Relaxed structures from a DFT study of the etch step (*Ge)GeF3 + HCl(g) → *GeH + GeClF3(g) (HCl breaking the last Ge-Ge back bond; once the site has reacted with 2 F2) on Ge(111), with one F on each top Ge atom

They can include metastable forms and reference structures, such as a clean host or a free molecule. Learned potentials proposed many of the starting structures, and made any amorphous part.

A slab (ClF13Ge54H10), relaxed in r2SCAN+rVV10 with the first 27 atoms held:
78
Lattice="11.9997 0 0 -5.9999 10.3921 0 0 0 27.5" pbc="T T F"
H 0 0 6
H 4 0 6
H 8 0 6
H -2 3.464 6
H 2 3.464 6
H 6 3.464 6
H -4 6.928 6
H 0 6.928 6
H 4 6.928 6
Ge 0 0 7.541
Ge 4 0 7.541
Ge 8 0 7.541
Ge -2 3.464 7.541
Ge 2 3.464 7.541
Ge 6 3.464 7.541
Ge -4 6.928 7.541
Ge 0 6.928 7.541
Ge 4 6.928 7.541
Ge 0 2.309 8.358
Ge 4 2.309 8.358
Ge 8 2.309 8.358
Ge -2 5.773 8.358
Ge 2 5.773 8.358
Ge 6 5.773 8.358
Ge -4 9.237 8.358
Ge 0 9.237 8.358
Ge 4 9.237 8.358
Ge -0.025 2.318 10.765
Ge 4.031 2.275 10.766
Ge 7.993 2.293 10.804
Ge -2.028 5.788 10.799
Ge 2 5.76 10.805
Ge 6.002 5.778 10.796
Ge 0.04 9.188 10.847
Ge 4.005 9.215 10.814
Ge -3.951 9.258 10.761
Ge 1.991 1.187 11.524
Ge 6.071 8.114 11.542
Ge 10.004 1.144 11.603
Ge -0.022 4.62 11.573
Ge 4.005 4.57 11.561
Ge 7.982 4.608 11.622
Ge 6.01 1.114 11.659
Ge -2.005 8.088 11.674
Ge 2.045 8.027 11.763
Ge 2.025 1.397 13.923
F 4.227 8.546 13.853
Ge 9.983 1.201 14.04
Ge 4.039 4.464 13.995
Ge -0.114 4.715 13.995
Ge 6.039 8.409 13.959
Ge 5.971 1.088 14.132
Ge 7.919 4.626 14.075
Ge -2.269 8.134 14.143
F 4.489 6.18 14.269
Ge 1.821 8.091 14.297
Ge 3.852 0.092 14.799
Ge 0.099 0.281 14.814
Ge 9.945 3.503 14.798
Ge 1.907 3.657 14.81
Ge 8.018 0.048 14.872
Ge 6.003 3.373 14.859
Ge 7.721 6.907 14.894
Ge -0.261 6.969 14.865
Ge 3.178 7.27 16.189
F 4.784 7.91 16.345
F 0.176 0.28 16.539
F 3.516 0.296 16.492
F 1.796 3.359 16.507
F -2.01 3.501 16.53
F -0.139 6.521 16.548
F 8.333 0.213 16.576
F 6.001 3.432 16.59
F 3.366 5.592 16.556
F 7.803 6.876 16.62
Cl -0.275 9.397 17.484
F 2.447 7.841 17.647
H 0.827 8.779 17.76

A slab (ClF13Ge54H10), relaxed in r2SCAN+rVV10 with the first 27 atoms held:
78
Lattice="11.9997 0 0 -5.9999 10.3921 0 0 0 27.5" pbc="T T F"
H 0 0 6
H 4 0 6
H 8 0 6
H -2 3.464 6
H 2 3.464 6
H 6 3.464 6
H -4 6.928 6
H 0 6.928 6
H 4 6.928 6
Ge 0 0 7.541
Ge 4 0 7.541
Ge 8 0 7.541
Ge -2 3.464 7.541
Ge 2 3.464 7.541
Ge 6 3.464 7.541
Ge -4 6.928 7.541
Ge 0 6.928 7.541
Ge 4 6.928 7.541
Ge 0 2.309 8.358
Ge 4 2.309 8.358
Ge 8 2.309 8.358
Ge -2 5.773 8.358
Ge 2 5.773 8.358
Ge 6 5.773 8.358
Ge -4 9.237 8.358
Ge 0 9.237 8.358
Ge 4 9.237 8.358
Ge 4.013 2.286 10.747
Ge -0.04 2.305 10.8
Ge 8.03 2.289 10.808
Ge -2.023 5.779 10.796
Ge 1.997 5.761 10.805
Ge 6.003 5.772 10.791
Ge 0.042 9.181 10.828
Ge 4.005 9.239 10.828
Ge -3.958 9.262 10.756
Ge 6.007 1.129 11.546
Ge 1.999 1.186 11.545
Ge 6.063 8.107 11.526
Ge -0.019 4.621 11.597
Ge 4.003 4.572 11.557
Ge 7.985 4.605 11.617
Ge -2.01 8.086 11.63
Ge 2.051 8.03 11.749
Ge 10.004 1.138 11.752
F 4.225 8.591 13.838
Ge 6.033 8.383 13.937
Ge 5.96 1.114 13.96
Ge 2.06 1.389 13.955
Ge 4.043 4.476 13.992
Ge -0.114 4.713 14.031
Ge 7.928 4.618 14.068
Ge -2.276 8.132 14.074
F 4.483 6.199 14.231
Ge 9.978 1.165 14.282
Ge 1.822 8.081 14.27
Ge 3.926 0.068 14.764
Ge 0.173 0.222 14.848
Ge 6.008 3.355 14.816
Ge 1.92 3.657 14.821
Ge -0.276 6.997 14.842
Ge 7.884 0.03 14.878
Ge 9.945 3.528 14.872
Ge 7.732 6.904 14.876
Ge 3.162 7.314 16.189
F 4.797 7.904 16.302
F 0.617 0.083 16.53
F 3.962 0.115 16.495
F 1.804 3.345 16.52
F 6.015 3.325 16.548
F 3.324 5.623 16.527
F 7.481 0.143 16.566
F -2.008 3.771 16.587
F -0.254 6.838 16.573
F 7.828 6.896 16.6
F 2.456 7.924 17.617
Cl 9.951 0.715 17.802
H 11.223 0.736 17.978

A slab (ClF13Ge54H10), relaxed in r2SCAN+rVV10 with the first 27 atoms held:
78
Lattice="11.9997 0 0 -5.9999 10.3921 0 0 0 27.5" pbc="T T F"
H 0 0 6
H 4 0 6
H 8 0 6
H -2 3.464 6
H 2 3.464 6
H 6 3.464 6
H -4 6.928 6
H 0 6.928 6
H 4 6.928 6
Ge 0 0 7.541
Ge 4 0 7.541
Ge 8 0 7.541
Ge -2 3.464 7.541
Ge 2 3.464 7.541
Ge 6 3.464 7.541
Ge -4 6.928 7.541
Ge 0 6.928 7.541
Ge 4 6.928 7.541
Ge 0 2.309 8.358
Ge 4 2.309 8.358
Ge 8 2.309 8.358
Ge -2 5.773 8.358
Ge 2 5.773 8.358
Ge 6 5.773 8.358
Ge -4 9.237 8.358
Ge 0 9.237 8.358
Ge 4 9.237 8.358
Ge 4.026 2.216 10.739
Ge 0.003 2.328 10.771
Ge 8.003 2.324 10.796
Ge -2.008 5.786 10.797
Ge 2.016 5.764 10.812
Ge 5.978 5.761 10.8
Ge -4.044 9.227 10.785
Ge 0.05 9.192 10.836
Ge 3.966 9.231 10.826
Ge 1.998 1.159 11.547
Ge 3.998 4.497 11.497
Ge 6.034 1.123 11.619
Ge 10.015 1.17 11.579
Ge 0.002 4.627 11.603
Ge 7.993 4.637 11.629
Ge -2.025 8.111 11.581
Ge 5.959 8.076 11.649
Ge 2.034 8.029 11.817
F 4.297 6.38 13.664
Ge 2.145 1.468 13.943
Ge 4.093 4.596 13.908
Ge 10.065 1.217 14.004
Ge -0.039 4.728 14.043
Ge -2.155 8.207 14.007
Ge 6.042 1.2 14.07
Ge 8.018 4.68 14.089
Ge 6.165 8.401 14.092
Ge 1.851 8.13 14.388
Ge 3.981 0.124 14.774
Ge 8.075 0.124 14.848
Ge 0.203 0.335 14.761
Ge -1.985 3.505 14.813
Ge 6.047 3.503 14.834
Ge 2.026 3.732 14.84
Ge -0.263 6.999 14.849
Ge 7.939 6.972 14.891
F 4.677 8.367 15.136
F 4.457 5.94 16.162
Ge 3.138 7.083 16.184
F 3.823 0.14 16.499
F 0.179 0.309 16.492
F 8.254 0.541 16.542
F 2.084 3.283 16.508
F -1.976 3.435 16.542
F -0.783 6.632 16.471
F 5.998 3.433 16.562
F -3.986 6.977 16.616
F 1.917 5.935 16.688
F 3.478 8.051 17.542
Cl 0.371 8.886 17.637
H 1.147 9.9 17.807

A slab (ClF13Ge54H10), relaxed in r2SCAN+rVV10 with the first 27 atoms held:
78
Lattice="11.9997 0 0 -5.9999 10.3921 0 0 0 27.5" pbc="T T F"
H 0 0 6
H 4 0 6
H 8 0 6
H -2 3.464 6
H 2 3.464 6
H 6 3.464 6
H -4 6.928 6
H 0 6.928 6
H 4 6.928 6
Ge 0 0 7.541
Ge 4 0 7.541
Ge 8 0 7.541
Ge -2 3.464 7.541
Ge 2 3.464 7.541
Ge 6 3.464 7.541
Ge -4 6.928 7.541
Ge 0 6.928 7.541
Ge 4 6.928 7.541
Ge 0 2.309 8.358
Ge 4 2.309 8.358
Ge 8 2.309 8.358
Ge -2 5.773 8.358
Ge 2 5.773 8.358
Ge 6 5.773 8.358
Ge -4 9.237 8.358
Ge 0 9.237 8.358
Ge 4 9.237 8.358
Ge 4.026 2.217 10.739
Ge 0.004 2.327 10.771
Ge 8.004 2.324 10.796
Ge -2.007 5.786 10.796
Ge 2.015 5.765 10.811
Ge 5.978 5.762 10.8
Ge -4.044 9.227 10.785
Ge 0.05 9.193 10.836
Ge 3.966 9.231 10.826
Ge 1.999 1.159 11.548
Ge 3.996 4.498 11.494
Ge 6.034 1.125 11.619
Ge 10.015 1.17 11.58
Ge 0.002 4.626 11.602
Ge 7.993 4.637 11.628
Ge -2.024 8.111 11.58
Ge 5.958 8.076 11.65
Ge 2.034 8.03 11.817
F 4.296 6.38 13.667
Ge 2.145 1.468 13.945
Ge 4.092 4.595 13.905
Ge 10.064 1.216 14.006
Ge -0.038 4.727 14.041
Ge -2.153 8.207 14.004
Ge 6.042 1.202 14.069
Ge 8.019 4.681 14.087
Ge 6.166 8.4 14.094
Ge 1.851 8.13 14.387
Ge 3.982 0.124 14.772
Ge 8.073 0.124 14.849
Ge 0.203 0.335 14.762
Ge -1.985 3.506 14.813
Ge 6.048 3.506 14.831
Ge 2.026 3.733 14.841
Ge -0.263 6.997 14.848
Ge 7.943 6.973 14.89
F 4.683 8.362 15.147
F 4.459 5.936 16.162
Ge 3.142 7.081 16.179
F 3.832 0.135 16.498
F 0.18 0.31 16.493
F 8.246 0.531 16.545
F 2.086 3.28 16.508
F -1.974 3.436 16.542
F -0.792 6.623 16.465
F 5.998 3.446 16.559
F -3.981 6.979 16.615
F 1.919 5.929 16.673
F 3.476 8.044 17.541
Cl 0.388 8.855 17.651
H 1.21 9.832 17.824

A slab (F10Ge53H10), relaxed in r2SCAN+rVV10 with the first 27 atoms held:
73
Lattice="11.9997 0 0 -5.9999 10.3921 0 0 0 27.5" pbc="T T F"
H 0 0 6
H 4 0 6
H 8 0 6
H -2 3.464 6
H 2 3.464 6
H 6 3.464 6
H -4 6.928 6
H 0 6.928 6
H 4 6.928 6
Ge 0 0 7.541
Ge 4 0 7.541
Ge 8 0 7.541
Ge -2 3.464 7.541
Ge 2 3.464 7.541
Ge 6 3.464 7.541
Ge -4 6.928 7.541
Ge 0 6.928 7.541
Ge 4 6.928 7.541
Ge 0 2.309 8.358
Ge 4 2.309 8.358
Ge 8 2.309 8.358
Ge -2 5.773 8.358
Ge 2 5.773 8.358
Ge 6 5.773 8.358
Ge -4 9.237 8.358
Ge 0 9.237 8.358
Ge 4 9.237 8.358
Ge 0.01 2.32 10.792
Ge 4.036 2.265 10.764
Ge 8.016 2.309 10.797
Ge -2.011 5.778 10.797
Ge 2 5.76 10.788
Ge 6.001 5.79 10.807
Ge -4.042 9.241 10.809
Ge -0.006 9.214 10.789
Ge 3.981 9.24 10.803
Ge 4.011 4.567 11.53
Ge 6.041 1.12 11.617
Ge 2.024 1.18 11.596
Ge 10.021 1.159 11.621
Ge -0.004 4.626 11.616
Ge 7.995 4.618 11.628
Ge -2.034 8.091 11.606
Ge 1.987 8.061 11.614
Ge 5.957 8.094 11.693
Ge 4.208 4.445 13.944
Ge 2.199 1.433 14.02
Ge 1.939 7.964 14.047
Ge -2.153 8.121 14.048
Ge 6.172 0.967 14.062
Ge 10.094 1.16 14.068
Ge 8.003 4.608 14.083
Ge -0.03 4.698 14.066
F 4.909 6.06 14.239
Ge 6.118 8.36 14.169
H 2.936 6.926 14.529
Ge 4.047 0.04 14.783
Ge 0.246 0.297 14.804
Ge 6.13 3.25 14.806
Ge -1.983 3.467 14.818
Ge 2.069 3.74 14.837
Ge -0.147 7.017 14.774
Ge 2.198 10.229 14.829
Ge 7.914 6.901 14.896
F 4.623 8.343 15.12
F 4.011 0.038 16.518
F 0.227 0.321 16.539
F 6.032 3.324 16.537
F -0.111 6.988 16.512
F -1.982 3.459 16.553
F 2.068 3.639 16.566
F -3.942 6.869 16.621
F 2.136 10.296 16.559

A slab (F10Ge53H10), relaxed in r2SCAN+rVV10 with the first 27 atoms held:
73
Lattice="11.9997 0 0 -5.9999 10.3921 0 0 0 27.5" pbc="T T F"
H 0 0 6
H 4 0 6
H 8 0 6
H -2 3.464 6
H 2 3.464 6
H 6 3.464 6
H -4 6.928 6
H 0 6.928 6
H 4 6.928 6
Ge 0 0 7.541
Ge 4 0 7.541
Ge 8 0 7.541
Ge -2 3.464 7.541
Ge 2 3.464 7.541
Ge 6 3.464 7.541
Ge -4 6.928 7.541
Ge 0 6.928 7.541
Ge 4 6.928 7.541
Ge 0 2.309 8.358
Ge 4 2.309 8.358
Ge 8 2.309 8.358
Ge -2 5.773 8.358
Ge 2 5.773 8.358
Ge 6 5.773 8.358
Ge -4 9.237 8.358
Ge 0 9.237 8.358
Ge 4 9.237 8.358
Ge 0.018 2.322 10.786
Ge 4.033 2.284 10.768
Ge 8.019 2.314 10.796
Ge -2.008 5.778 10.796
Ge 1.995 5.804 10.789
Ge 6.001 5.789 10.807
Ge -4.036 9.239 10.806
Ge 0.007 9.198 10.793
Ge 3.956 9.217 10.808
Ge 3.997 4.592 11.533
Ge 6.038 1.113 11.581
Ge 10.026 1.149 11.588
Ge 2.028 1.177 11.595
Ge 0.006 4.628 11.601
Ge 7.996 4.621 11.63
Ge -2.03 8.092 11.603
Ge 1.978 8.079 11.742
Ge 5.958 8.097 11.679
Ge 6.095 0.955 14.021
Ge 10.167 1.207 14.025
Ge 2.202 1.431 14.023
Ge 4.183 4.46 13.952
Ge -0.043 4.743 14.042
Ge -2.114 8.079 14.045
Ge 7.987 4.587 14.087
Ge 2.327 7.37 14.124
Ge 6.133 8.327 14.151
F 4.991 6.019 14.31
Ge -0.03 7.08 14.74
Ge 0.264 0.263 14.805
Ge 6.101 3.234 14.798
Ge -1.969 3.497 14.804
Ge 2.034 3.744 14.832
Ge -1.991 10.384 14.792
Ge 8.191 0.14 14.914
Ge 7.939 6.881 14.897
H 2.36 8.915 14.907
F 4.616 8.322 15.086
F 4.014 0.017 16.527
F 0.209 0.296 16.538
F 6.013 3.274 16.531
F -1.957 3.444 16.537
F -0.109 7.001 16.483
F 8.105 0.381 16.621
F 2.04 3.659 16.561
F -3.948 6.866 16.625
